Q: What does GGA-PBEsol give for Cu3S4Sb (Fmm2, orthorhombic)?
A: The density of states N(E) averaged over approximately EF ± 0.4 eV is 0.324 states/eV per atom.